Calculated properties

[r2SCAN+rVV10] CoGeTe3 (space group R-3), absolute temperature 300 K: cubic forces at classical thermal displacements percent of harmonic = 16, four phonon percent of heat carrying phonons scattering = 8, tunnelling percent of conductivity = 1
[r²SCAN] ZnSiAs2 (zinc silicon arsenide) (space group R3m), absolute temperature 600 K: cubic forces at classical thermal displacements percent of harmonic = 25, four phonon percent of heat carrying phonons scattering = 19, tunnelling percent of conductivity = 1
[r²SCAN] Sc2BaS4 (space group Cmcm), absolute temperature 300 K: cubic forces at classical thermal displacements percent of harmonic = 18, four phonon percent of heat carrying phonons scattering = 7, tunnelling percent of conductivity = 8
[r²SCAN] ZnErAsO (space group P4/nmm), absolute temperature 600 K: cubic forces at classical thermal displacements percent of harmonic = 25, four phonon percent of heat carrying phonons scattering = 15, tunnelling percent of conductivity = 7
[r²SCAN] SnHfO4 (space group I4_1md), absolute temperature 600 K: cubic forces at classical thermal displacements percent of harmonic = 19, four phonon percent of heat carrying phonons scattering = 8, tunnelling percent of conductivity = 7
[r2SCAN+U] LaCrP2O8 (space group P-3), absolute temperature 300 K: cubic forces at classical thermal displacements percent of harmonic = 13, four phonon percent of heat carrying phonons scattering = 18, tunnelling percent of conductivity = 18
[r²SCAN] IrPtAgO6 (space group P-31c), absolute temperature 300 K: cubic forces at classical thermal displacements percent of harmonic = 16, four phonon percent of heat carrying phonons scattering = 7, tunnelling percent of conductivity = 3
[r²SCAN] MgGeP2O8 (space group C2/m), absolute temperature 300 K: cubic forces at classical thermal displacements percent of harmonic = 12, four phonon percent of heat carrying phonons scattering = 8, tunnelling percent of conductivity = 4
[r2SCAN+U] FeMg2O4 (space group Cmmm), absolute temperature 300 K: cubic forces at classical thermal displacements percent of harmonic = 14, four phonon percent of heat carrying phonons scattering = 4, tunnelling percent of conductivity = 1
[r²SCAN] Ga2In6PdO8 (space group Fm-3m), absolute temperature 300 K: cubic forces at classical thermal displacements percent of harmonic = 16, four phonon percent of heat carrying phonons scattering = 6, tunnelling percent of conductivity = 4
[r²SCAN] TaO(PO4) (space group P4/n), at 300 K: cubic forces at classical thermal displacements percent of harmonic = 12, four phonon percent of heat carrying phonons scattering = 12, tunnelling percent of conductivity = 2
[r2SCAN+U] BiFe(BO3)2 (space group R-3), at 300 K: cubic forces at classical thermal displacements percent of harmonic = 14, four phonon percent of heat carrying phonons scattering = 8, tunnelling percent of conductivity = 9
[r2SCAN+rVV10] Cd3PCl3 (space group P-3m1), at 300 K: cubic forces at classical thermal displacements percent of harmonic = 21, four phonon percent of heat carrying phonons scattering = 30, tunnelling percent of conductivity = 21
[r2SCAN+U] RuFeBa2O6 (space group Fm-3m), absolute temperature 600 K: cubic forces at classical thermal displacements percent of harmonic = 23, four phonon percent of heat carrying phonons scattering = 12, tunnelling percent of conductivity = 18
[r²SCAN] Ta2Ca3O8 (space group C2/c), absolute temperature 300 K: cubic forces at classical thermal displacements percent of harmonic = 15, four phonon percent of heat carrying phonons scattering = 15, tunnelling percent of conductivity = 32
[r²SCAN] HgLiPS4 (space group I-4), absolute temperature 300 K: cubic forces at classical thermal displacements percent of harmonic = 19, four phonon percent of heat carrying phonons scattering = 35, tunnelling percent of conductivity = 18